Calculated properties

## theta-aluminum(III) oxide, hafnium-for-aluminum substitution, charge 0, spin 1/2, on the Al site with 6 O at a mean 1.93 Å, about Cs symmetry, nucleus: O with 2 Al at 1.76 to 1.81 Å and 1 Hf at 2.04 Å, 2.04 Å from the atom with the most spin, mean of 2 alike
HSE06 results
oxygen-17 hyperfine interaction tensor eigenvalue closest to zero: -19.4 MHz
¹⁷O principal hyperfine coupling constant (middle by magnitude): -19.8 MHz
largest-magnitude principal value of the ¹⁷O hyperfine tensor: -44.2 MHz
A$_{iso}$^core(¹⁷O): 4.56 MHz

## copper (space group Fm-3m), Pd impurity on the (111) surface, stepped (557) surface, unreconstructed, close-packed {100}-faceted steps, 12.4 Å terraces, Pd spacing 7.6 Å along the step, referenced to substitutional Pd on a mid-terrace top-layer Cu site
RPBE on rescaled PBEsol geometries results
remark: not checked against measurements
site energy for substitution of a step-edge Cu atom: 0.04 eV
site energy E$_{site}$ of an impurity substituting for an outermost-layer Cu atom at the bottom of the step: -0.03 eV
site energy as a step-attached adatom (extra Cu atom referenced to the bulk): 0.35 eV
site energy as a terrace adatom (extra Cu atom referenced to the bulk): 1.03 eV

## HF attack in water on the Si-O bond of SiF-O at a corner of the otherwise H-terminated prism Si$_{6}$O$_{9}$, on its inter-triangle edge (cluster model of SiO$_{2}$), microsolvated by 3 extra waters, 1 mol/L etchant, associative route
ωB97M-V/C-PCM//B3LYP-D4 results
remark: this method missed its lab check
relative Gibbs energy of the pre-reactive complex (25 °C, separated reactants as zero): 30.6 kJ mol⁻¹
first transition-state free energy with respect to infinitely separated reactants (silicon–fluorine bond formation and hydrogen transfer, 25 °C): 51.2 kJ mol⁻¹
Gibbs free energy at 25 °C of adduct intermediate Int1 referenced to the infinitely separated reactants: 43.5 kJ mol⁻¹
Gibbs free energy change ΔG on going from the separated reactants to the second TS (Si–O bond formation) at 25 °C: 66.5 kJ mol⁻¹
Gibbs free energy of the second intermediate (adduct) relative to the separated reactants at 25 °C: 63.6 kJ mol⁻¹
G(INT3, adduct) − G(separated reactants) at 25 °C: 47.3 kJ mol⁻¹

## orthorhombic yttrium(III) fluoride, phosphorus interstitial
r2SCAN results
remark: the spin is unsure; a lower state may be missing
number of singly occupied orbitals in the -4 charge state: 1
on-site magnetic moment of P in the 0 charge state, integrated over the PAW sphere: 0.40 μB
on-site magnetic moment of P in the -4 charge state, integrated over the PAW sphere: -0.03 μB

## a-Si:H with 10 at.% H (H$_{12}$Si$_{108}$ model), reaction Si-Si + CH3OH → Si-OCH3 + H-Si of one molecule with one Si-Si bond, cleaving one typical 2.36 Å bond, attacked Si 4-fold and leaving Si 4-fold coordinated by Si, angles to the bond at the leaving atom 88°, 102° and 111°
PBE0-D3(BJ) on r²SCAN+rVV10 geometries results
remark: barely checked against measurements; a learned potential made the glass; some cells of the glass have a lower form; probably about 0.2 eV too low, to judge by coupled cluster on molecules; the highest of 3 saddles
energy of the transition state with respect to the separated reactants (free molecule and glass): 2.90 eV

## single interstitial K atom in a-HfO$_{2}$, total charge +1, E$_{F}$ halfway between the band edges, sample mean over cells with the metal at each cell's lowest-energy site
DD-PBE0 on r²SCAN geometries results
remark: not checked against measurements; a learned potential made the glass; the glass settled further in some cells
solution energy relative to an isolated K atom: -2.26 eV

## a-Ga-Zn-O (cation ratio Ga:Zn = 2:1), O atom (bonded to 2 Ga and 1 Zn; 3.36 Å from the defect) (the higher in coupling of 2 such) at an O vacancy with two H 3.4 and 5.8 Å away (charge +2; as one H on metal and a hydroxyl; the missing O was bonded to 2 Ga and 1 Zn; the metals nearest to the vacant site are Ga at 1.7 Å, Ga at 2.0 Å, Zn at 2.2 Å, Ga at 3.3 Å and Zn at 3.4 Å)
r2SCAN results
remark: such values missed their lab check; a learned potential made the glass; includes a lasting rearrangement of the glass
¹⁷O C_Q: 6.13 MHz
η (EFG): 0.37

## amorphous indium gallium zinc oxide with an atomic ratio of In:Ga:Zn = 3:2:1, O atom (bonded to 1 In and 2 Ga; 2.81 Å from the defect) at an O vacancy (charge 0; the missing O was bonded to 1 In and 2 Ga; nearest metals Ga at 1.5 Å, Ga at 1.7 Å, In at 2.7 Å, Ga at 3.3 Å and Zn at 3.6 Å)
r2SCAN results
remark: not checked against measurements; a learned potential made the glass; with the core hole its sign may differ
initial-state contribution to the O 1s binding energy shift from the average over O atoms in the defect-free film: 0.22 eV
ΔE$_{B}$(O 1s, initial state) with respect to the same site in the defect-free cell: 0.04 eV